When a Bi atom occupying a Si lattice site in Zr$_2$Si (I4/mcm) (1 in every 8 substituted) is calculated with DFT-HSE06, the ΔE$_{sub}$ is 1.6 eV.
When a Cs$_2$PbCl$_2$At$_2$(100) slab (I4/mmm) (slab thickness = 11.3 Å) is calculated with DFT (LDA), the EA is 3.3 eV.
When a neutral native C interstitial in Hf$_2$Ta$_2$C$_3$ (P$\bar{1}$) (35-atom supercell) is calculated with HSE12s, the D(E) averaged from about 0.4 eV below to about 0.4 eV above E$_F$ is 0.224 states/eV per atom.
We ran DFT-r2SCAN on a neutral missing Ni atom in TiPd$_6$Ni (P4/mmm) (32-atom supercell) (remark: doubtful: the cells may be in different spin or electronic states, so their differences needn't come from the stated change) and found that its total spin magnetic moment of the cell is 4.93 Bohr magnetons.
We ran vdW-DF2 on a Cl atom occupying an O lattice site in Ba$_2$FeNbO$_6$ (Fm$\bar{3}$m) (1 in every 24 substituted) (remark: not the ground state; doubtful: it includes the strain energy of another functional's geometry) and found that its ΔE$_{sub}$ is 2.0 eV.
When a (010) thin film of TiNb$_3$Ga$_2$ (thickness ≈ 13 Å, indices referred to the ordered cell, Zn substituted for the outermost Ga) is calculated with DFT-r2SCAN, the work function φ is 3.9 eV.
We ran DFT-PBEsol on MnFeCu$_4$Ga$_6$ (I4/mmm) and found that its computed band gap is 0.0 eV.
We ran DFT (LDA) on neutral antisite Mg on the La sublattice in MgLa$_2$Sn$_9$ (P4/mmm) (24-atom simulation cell, with respect to the elemental phases) (remark: doubtful: it includes the strain energy of another functional's geometry) and found that its E$_{form}$ is 2.5 eV.
When a Fe atom occupying a Sn lattice site in IrSn (P$\bar{3}$m1) (1 in every 18 substituted) is calculated with DFT-r2SCAN, the D(E) averaged from about 0.4 eV below to about 0.4 eV above E$_F$ is 0.438 states/eV per atom, the spin polarization near E$_F$ is -3.99 % and the largest local magnetic moment (spin contribution) is 3.514 Bohr magnetons.
When an Y$_3$FeAg(010) slab (P2$_1$/m) (slab thickness = 5.7 Å) is calculated with DFT-r2SCAN, the D(E) averaged from about 0.2 eV below to about 0.2 eV above E$_F$ is 0.883 states/eV per atom.
We ran r2SCAN+D3(BJ) on an Ir atom occupying a Se lattice site (site 2 of 2) in 2H ε-GaSe (25% Ir doping) and found that its cell parameter a is 3.660 Å, its lattice constant c is 15.28 Å, its mean distance between the dopant and its 3 nearest neighbours is 2.444 Å and its relative change in volume per atom is -9.604 %.
We ran BLYP on CsRbAgP (Ama2) and found that its ΔH$_f$ is -0.5 eV per atom.
When Hf$_3$Zr$_5$C$_2$N$_2$ (C2) is calculated with DFT-PBEsol, the mean atomic volume is 16 Å³ per atom.
We ran MACE-MPA-0 (machine-learned potential) on a neutral P-on-Ga antisite (site 4 of 4) in Ga4Al2N5P (Cm) (36-atom cell, from the pure elements) and found that its E$_{form}$ is 2.0 eV.
We ran DFT-r2SCAN on a Ca$_5$LaN$_4$(010) slab (C2/m) (slab thickness = 5.4 Å) and found that its D(E) averaged from about 0.2 eV below to about 0.2 eV above E$_F$ is 0.297 states/eV per atom.
We ran DFT-r2SCAN on Rb$_9$BaCu$_2$Sb$_4$ (P1) (two widely spaced dopants) (remark: doubtful: it includes the strain energy of another functional's geometry) and found that its binding energy E$_b$ of the defect pair (negative for attraction) is -1.300 eV.
When a neutral missing Zn atom (site 2 of 2) in Hg$_2$Zn$_2$SeTe$_3$ (P3m1) (32-atom supercell) is calculated with DFT-PBEsol, the computed E$_{LUMO}$ − E$_{HOMO}$ is 0.000 eV.
We ran DFT (LDA) on a NiSe(101) slab (P4$_2$/mnm) (slab thickness = 9.3 Å) and found that its work function φ is 5.3 eV.
When Mg$_3$Al$_2$SiO$_8$ (Cm) is calculated with SCAN+rVV10 (remark: doubtful: it includes the strain energy of another functional's geometry), the ΔH$_f$ is -3.1 eV per atom.
We ran DFT-r2SCAN on a Sr$_2$CoCuP$_2$(11$\bar{2}$0) slab (P$\bar{6}$m2) (slab thickness = 5.9 Å) and found that its VBM depth below vacuum is 3.5 eV.
We ran AM05 on W substituting for Cu in 2H-YCuO2 (P63/mmc) (1 in 8) (remark: doubtful: it includes the strain energy of another functional's geometry) and found that its ΔE$_{sub}$ is 3.9 eV.
We ran DFT-PBEsol on a P atom occupying an O lattice site (5-fold site) in orthorhombic SrSnO$_3$ (Pnma) (1 in every 24 substituted) and found that its total spin magnetic moment of the cell is 1 Bohr magnetons and its largest local magnetic moment (spin contribution) is 0.444 Bohr magnetons.
We ran mBEEF on YGeS (P4/nmm) and found that its D(E) averaged from about 0.2 eV below to about 0.2 eV above E$_F$ is 0.338 states/eV per atom.
When a Sn atom occupying a Pb lattice site in a sheet of CaPb$_2$O$_2$Cl$_2$ (1 in every 10 substituted) is calculated with DFT-r2SCAN (remark: doubtful), the VBM depth below vacuum is 6.1 eV.